Calculated properties

Calculations on the reaction N-H* + Zr(NMe2)4 → N-Zr(NMe2)3* + HNMe2 (first ligand exchange) on α-cristobalite SiO$_2$(101) slab bearing 4.9 NH$_2$ groups per square nanometer of surface (cell cross-section 1.63 nm² parallel to the surface) with RPBE//r²SCAN+rVV10 (remark: not checked against measurements; the surface is metastable, as it has a lower form) yield an adsorption energy before reaction (negative if bound) of 0.66 eV, a reaction energy (from the separated reactants to the separated products) of 0.40 eV, a reaction energy (from the separated reactants to the separated products, at the best site found) of 0.31 eV, a reaction energy (from the separated reactants to the adsorbed products, before desorption) of 0.51 eV and a desorption energy of the gaseous product of -0.10 eV.